Computed values

Within r2SCAN+rVV10, MgCdZn2O4 (space group #25) (remark: doubtful) is found to have a m_h* (harmonic average over directions) of 0.731 m0.
Within optB86b-vdW, Rh2AlSi2 (space group #164) is found to have a mean atomic volume of 14.6 Å^3/atom.
Al2Ga2P2NSb (space group #25) was studied in r2SCAN, where its lowest zone-centre optic mode frequency (negative when imaginary) equals 72.21 cm-1.
Within rVV10, BiBr3 (space group #12) is found to have a theoretical electronic band gap of 2.44 eV.
Within r2SCAN, RuAl (space group #99) (on the lattice of AgAl) (remark: doubtful: a control may not isolate what it is meant to, or may not be quite as described) is found to have a density of electronic states g(E) within roughly 0.2 eV on either side of the Fermi level of 0.745 states/eV per atom.
Within HSE06, InBAl2Sb4 (space group #82) (remark: doubtful) is found to have a CBM effective mass of 0.20 m0.
GaZn5 (space group #164) (on the lattice of GaAl5) was studied in HSE06, where its theoretical electronic band gap equals 0.00 eV.
LaAlB2O6 (space group #148) was studied in TM, where its CBM effective mass equals 3.48 m0.